Computed values

Compound  Symmetry  Functional  Result
cubic Rh2ZrMg  Fm-3m, no. 225  DFT-r2SCAN  absorptive part of the interband relative permittivity at 0.5 eV 76; absorptive part of the interband relative permittivity at 0.75 eV 66; absorptive part of the interband relative permittivity at 1 eV 60; absorptive part of the interband relative permittivity at 1.25 eV 37; absorptive part of the interband relative permittivity at 1.5 eV 20; absorptive part of the interband relative permittivity at 2 eV 7.8
monoclinic WTa  Cm, no. 8  DFT-r2SCAN  absorptive part of the interband relative permittivity at 3 eV 19; absorptive part of the interband relative permittivity at 5 eV 17
tetragonal InPdSc2  P4/mmm, no. 123  DFT-r2SCAN  absorptive part of the interband relative permittivity at 0.5 eV 34; absorptive part of the interband relative permittivity at 0.75 eV 39; absorptive part of the interband relative permittivity at 1 eV 26; absorptive part of the interband relative permittivity at 1.25 eV 18; absorptive part of the interband relative permittivity at 1.5 eV 18; absorptive part of the interband relative permittivity at 2 eV 14
MgFe6P4  P-6m2  DFT-r2SCAN  absorptive part of the interband relative permittivity at 3 eV 14; absorptive part of the interband relative permittivity at 5 eV 8.7
tetragonal Cu2GeSiAs4  I-4, no. 82  DFT-r2SCAN  absorptive part of the interband relative permittivity at 0.5 eV 37; absorptive part of the interband relative permittivity at 0.75 eV 22; absorptive part of the interband relative permittivity at 1 eV 17; absorptive part of the interband relative permittivity at 1.25 eV 9.4; absorptive part of the interband relative permittivity at 1.5 eV 9.6; absorptive part of the interband relative permittivity at 2 eV 5.2
tetragonal Ni2TlSe2  I4/mmm, no. 139  DFT-r2SCAN  absorptive part of the interband relative permittivity at 0.5 eV 27; absorptive part of the interband relative permittivity at 0.75 eV 26; absorptive part of the interband relative permittivity at 1 eV 14; absorptive part of the interband relative permittivity at 1.25 eV 10; absorptive part of the interband relative permittivity at 1.5 eV 10; absorptive part of the interband relative permittivity at 2 eV 7.5
cubic Zn2Ag  Fd-3m, no. 227  DFT-r2SCAN  absorptive part of the interband relative permittivity at 0.5 eV 37; absorptive part of the interband relative permittivity at 0.75 eV 39; absorptive part of the interband relative permittivity at 1 eV 43; absorptive part of the interband relative permittivity at 1.25 eV 31; absorptive part of the interband relative permittivity at 1.5 eV 30; absorptive part of the interband relative permittivity at 2 eV 35
hexagonal MoInS2  P6_3/mmc, no. 194  r²SCAN+rVV10  absorptive part of the interband relative permittivity at 3 eV 13; absorptive part of the interband relative permittivity at 5 eV 10
tetragonal Ga4Pd3MgSr2  P-4m2, no. 115  DFT-r2SCAN  absorptive part of the interband relative permittivity at 3 eV 4.3; absorptive part of the interband relative permittivity at 5 eV 3.9
Y8Au3Te4Se  R-3m  r²SCAN+rVV10  absorptive part of the interband relative permittivity at 0.5 eV 66; absorptive part of the interband relative permittivity at 0.75 eV 29; absorptive part of the interband relative permittivity at 1 eV 18; absorptive part of the interband relative permittivity at 1.25 eV 10; absorptive part of the interband relative permittivity at 1.5 eV 7.8; absorptive part of the interband relative permittivity at 2 eV 5.4
orthorhombic AgMg2N  Cmcm, no. 63  DFT-r2SCAN  absorptive part of the interband relative permittivity at 0.5 eV 3.8; absorptive part of the interband relative permittivity at 0.75 eV 6.9; absorptive part of the interband relative permittivity at 1 eV 15; absorptive part of the interband relative permittivity at 1.25 eV 18; absorptive part of the interband relative permittivity at 1.5 eV 13; absorptive part of the interband relative permittivity at 2 eV 13
hexagonal Al3NiY3Ge2  P-62m, no. 189  DFT-r2SCAN  absorptive part of the interband relative permittivity at 0.5 eV 26; absorptive part of the interband relative permittivity at 0.75 eV 8.9; absorptive part of the interband relative permittivity at 1 eV 12; absorptive part of the interband relative permittivity at 1.25 eV 21; absorptive part of the interband relative permittivity at 1.5 eV 26; absorptive part of the interband relative permittivity at 2 eV 16
rhombohedral Ga4Rh3  R-3m, no. 166  DFT-r2SCAN  absorptive part of the interband relative permittivity at 0.5 eV 45; absorptive part of the interband relative permittivity at 0.75 eV 31; absorptive part of the interband relative permittivity at 1 eV 19; absorptive part of the interband relative permittivity at 1.25 eV 13; absorptive part of the interband relative permittivity at 1.5 eV 19; absorptive part of the interband relative permittivity at 2 eV 19
rhombohedral Ir9Sc2Sr  R-3m, no. 166  DFT-r2SCAN  absorptive part of the interband relative permittivity at 0.5 eV 108; absorptive part of the interband relative permittivity at 0.75 eV 64; absorptive part of the interband relative permittivity at 1 eV 61; absorptive part of the interband relative permittivity at 1.25 eV 53; absorptive part of the interband relative permittivity at 1.5 eV 44; absorptive part of the interband relative permittivity at 2 eV 30
rhombohedral Sn2LiSeS3  R-3m, no. 166  DFT-r2SCAN  absorptive part of the interband relative permittivity at 3 eV 4.6; absorptive part of the interband relative permittivity at 5 eV 9.8
monoclinic La5SrN6  C2/m, no. 12  DFT-r2SCAN  absorptive part of the interband relative permittivity at 0.5 eV 5.8; absorptive part of the interband relative permittivity at 0.75 eV 1.8; absorptive part of the interband relative permittivity at 1 eV 0.72; absorptive part of the interband relative permittivity at 1.25 eV 1.8; absorptive part of the interband relative permittivity at 1.5 eV 3.5; absorptive part of the interband relative permittivity at 2 eV 3.7
Au2Zn4Ga  C2/m  DFT-r2SCAN  absorptive part of the interband relative permittivity at 3 eV 13; absorptive part of the interband relative permittivity at 5 eV 3.6
AgTa2S4  P-3m1  r²SCAN+rVV10  absorptive part of the interband relative permittivity at 0.5 eV 0.04; absorptive part of the interband relative permittivity at 0.75 eV 0.00; absorptive part of the interband relative permittivity at 1 eV 0.14; absorptive part of the interband relative permittivity at 1.25 eV 1.8; absorptive part of the interband relative permittivity at 1.5 eV 2.7; absorptive part of the interband relative permittivity at 2 eV 2.9
orthorhombic AlNb3N  Cmcm, no. 63  DFT-r2SCAN  absorptive part of the interband relative permittivity at 0.5 eV 53; absorptive part of the interband relative permittivity at 0.75 eV 40; absorptive part of the interband relative permittivity at 1 eV 33; absorptive part of the interband relative permittivity at 1.25 eV 30; absorptive part of the interband relative permittivity at 1.5 eV 30; absorptive part of the interband relative permittivity at 2 eV 25
monoclinic Hf5CaN6  C2/m, no. 12  DFT-r2SCAN  absorptive part of the interband relative permittivity at 0.5 eV 70; absorptive part of the interband relative permittivity at 0.75 eV 50; absorptive part of the interband relative permittivity at 1 eV 17; absorptive part of the interband relative permittivity at 1.25 eV 7.4; absorptive part of the interband relative permittivity at 1.5 eV 3.9; absorptive part of the interband relative permittivity at 2 eV 1.5
cubic GaNi10B3  Fm-3m, no. 225  DFT-r2SCAN  absorptive part of the interband relative permittivity at 3 eV 13; absorptive part of the interband relative permittivity at 5 eV 7.4
monoclinic Zn3Rh2Mg2  C2/m, no. 12  DFT-r2SCAN  absorptive part of the interband relative permittivity at 3 eV 10; absorptive part of the interband relative permittivity at 5 eV 7.2
hexagonal Ag3Pd3Sc2  P6_3/mmc, no. 194  DFT-r2SCAN  absorptive part of the interband relative permittivity at 0.5 eV 62; absorptive part of the interband relative permittivity at 0.75 eV 45; absorptive part of the interband relative permittivity at 1 eV 29; absorptive part of the interband relative permittivity at 1.25 eV 28; absorptive part of the interband relative permittivity at 1.5 eV 27; absorptive part of the interband relative permittivity at 2 eV 28
tetragonal In4ZnPd5  P4/mmm, no. 123  DFT-r2SCAN  absorptive part of the interband relative permittivity at 3 eV 8.1; absorptive part of the interband relative permittivity at 5 eV 6.8
Ti7SiN8  Fm-3m  DFT-r2SCAN  absorptive part of the interband relative permittivity at 0.5 eV 52; absorptive part of the interband relative permittivity at 0.75 eV 40; absorptive part of the interband relative permittivity at 1 eV 25; absorptive part of the interband relative permittivity at 1.25 eV 20; absorptive part of the interband relative permittivity at 1.5 eV 11; absorptive part of the interband relative permittivity at 2 eV 6.0
Y2Pd5Cu5  Pmmm  DFT-r2SCAN  absorptive part of the interband relative permittivity at 0.5 eV 57; absorptive part of the interband relative permittivity at 0.75 eV 43; absorptive part of the interband relative permittivity at 1 eV 32; absorptive part of the interband relative permittivity at 1.25 eV 34; absorptive part of the interband relative permittivity at 1.5 eV 31; absorptive part of the interband relative permittivity at 2 eV 22
orthorhombic Al3Zn4Y2  Cmce, no. 64  DFT-r2SCAN  absorptive part of the interband relative permittivity at 3 eV 15; absorptive part of the interband relative permittivity at 5 eV 7.3
orthorhombic Pt2Rh3Y8  Cmmm, no. 65  DFT-r2SCAN  absorptive part of the interband relative permittivity at 3 eV 8.0; absorptive part of the interband relative permittivity at 5 eV 8.9
tetragonal GaNiV2  P4/mmm, no. 123  DFT-r2SCAN  absorptive part of the interband relative permittivity at 3 eV 18; absorptive part of the interband relative permittivity at 5 eV 11
tetragonal Ni2ScAs2  P4/nmm, no. 129  DFT-r2SCAN  absorptive part of the interband relative permittivity at 3 eV 11; absorptive part of the interband relative permittivity at 5 eV 8.3
La2Ni3Si  Fmmm  DFT-r2SCAN  absorptive part of the interband relative permittivity at 3 eV 12; absorptive part of the interband relative permittivity at 5 eV 5.6
tetragonal AgMnZr2  P4/mmm, no. 123  DFT-r2SCAN  absorptive part of the interband relative permittivity at 0.5 eV 33; absorptive part of the interband relative permittivity at 0.75 eV 29; absorptive part of the interband relative permittivity at 1 eV 25; absorptive part of the interband relative permittivity at 1.25 eV 25; absorptive part of the interband relative permittivity at 1.5 eV 29; absorptive part of the interband relative permittivity at 2 eV 23